Computed values

Compound	Symmetry	System	Method	Remark	Surface energy [J m⁻²]
Sr2Ca6Ir	Fm-3m	(111) surface, 19.5 Å film	SG4	doubtful: it includes the strain energy of another functional's geometry	0.41
(110)-oriented Ag1 La2 Sr1 surface	P4mm	5.3 Å slab	HSE03	doubtful: it includes the strain energy of another functional's geometry	0.54
(10-10)-oriented Mg3 Rh2 Y3 Zn1 surface	P-62m	19.2 Å slab	PET-OMAD-S (machine-learned potential)	-	1.13
(100)-oriented Ag1 Cs2 F4 surface	I4/mmm	11.1 Å slab	DFT-HSE06	doubtful: it includes the strain energy of another functional's geometry	0.12
(010)-oriented Pt2 Si2 Ti1 Zr1 surface	Pmc21	7.4 Å slab	DFT-PBEsol	-	2.46
PtAuAg2	P-6m2	(11-20) surface, 4.2 Å film	MS-PBEl	doubtful: it includes the strain energy of another functional's geometry	1.29
(100)-oriented Nb3 Si2 surface	P4/mbm	6.7 Å slab	r2SCAN+SOC	doubtful: it includes the strain energy of another functional's geometry	2.66
(001)-oriented In2 Pd1 Zr1 surface	Cmcm	3.5 Å slab	optB88-vdW	doubtful: it includes the strain energy of another functional's geometry	1.39
(10-10)-oriented Cu1 K4 Rb1 Sb2 surface	R-3m	8.5 Å slab	SevenNet-l3i5 (machine-learned potential)	-	0.15
(001)-oriented magnesium orthosilicate surface	Fddd	10.8 Å slab	DFT-HSE06	-	1.16
(100)-oriented t-hafnium oxide surface	-	5.3 Å slab	WC	doubtful: it includes the strain energy of another functional's geometry	1.88
Zr2Nb2C3	R-3m	(11-20) surface, 6.4 Å film	DFT (LDA)	doubtful: it includes the strain energy of another functional's geometry	3.18